## ScRhCoSi2(100) slab in I-4m2, No. 119, 7.7 Å film
r2SCAN results
E_surf: 2.26 J/m^2

## Ti3Pd5 in P4/mmm, In substituting for Ti (next to 9 Pd and 5 Ti), 8.33% In
HISS results
density of states within about 0.4 eV of the Fermi energy: 0.393 states/eV per atom

## In3Ga3P2Sb4 in C222
MACE-MPA-0+D3(BJ) (machine-learned potential) results
G_Hill: 23.36 GPa
Young's modulus E in the Hill approximation: 61.62 GPa
polycrystalline Poisson's ratio ν (Hill average): 0.319
Vickers hardness HV from an empirical formula: 3.527 GPa
aggregate compressional wave velocity VP: 4.048 km s⁻¹
transverse elastic wave velocity in the polycrystal: 2.087 km s⁻¹

## D022 TiAl3, substitutional Ru impurity at the Al site (Ru(Al)) (site 2 of 2), 1 in 27
r2SCAN results
density of states within about 0.4 eV of the Fermi energy: 0.471 states/eV per atom

## In4Al4Se3S5 in Pm
HSE06 results
hole eff. mass (directional harmonic avg.): 0.578 m0

## ZnIn2SSe3 in P1, No. 1, substitutional Sb impurity at the Se site (Sb(Se)) (site 2 of 3), 1 in 15
r²SCAN+rVV10 results
remark: doubtful: it includes the strain energy of another functional's geometry
energy of substitution: 2.00 eV

## Nb4N5 in I4/m, No. 87
AM05 results
density of states within about 0.4 eV of the Fermi energy: 0.246 states/eV per atom

## Ru5AuGa6(001) slab in Immm, No. 71, 6.4 Å film
r2SCAN results
average nearest-neighbor distance: 2.569 angstrom
distance between the top and bottom atomic planes of the slab: 4.570 angstrom
shortest interatomic distance d_min: 2.516 angstrom

## SrHfP2 in R3m, Te substituting for P (6-fold site), 1 in 14
HSE06 results
energy of substitution: 0.28 eV

## PtPbAsO6 in P312, No. 149, neutral native Pt interstitial (Pt(i)), 27-atom cell, from the pure elements
PBEsol results
energy of formation: 2.40 eV

## YZnSn2, (100)-cut slab, about 9 Å thick, with Si for the outermost Sn
HISS results
theoretical bandgap: 0.00 eV

## Ti3GaC in P4/mbm, No. 127
PET-OMAD-S (machine-learned potential) results
remark: doubtful
bulk modulus K: 148 GPa

## ZnGaNO in Pmc21, (010) surface, 5.6 Å film
HSE06 results
E_surf: 1.30 J/m^2

## Hf6Ni2CO in C2/m, No. 12
PBEsol results
aggregate compressional wave velocity VP: 4.773 km s⁻¹
transverse elastic wave velocity in the polycrystal: 2.660 km s⁻¹
Debye temperature ΘD from the average sound velocity: 354.5 K

## La2Ru3CoGa4 in P-4m2, neutral La interstitial, 30-atom cell
HSE06 results
density of states within about 0.4 eV of the Fermi energy: 0.385 states/eV per atom
near-EF spin polarization: -1.09 %
net spin magnetization integrated over the cell: 4.881 μ_B
largest atomic spin magnetic moment: 1.922 μ_B

## Pb2Cd2SnSe5 in R-3m, No. 166
SCAN results
remark: doubtful: it includes the strain energy of another functional's geometry
heat of formation: -0.52 eV per atom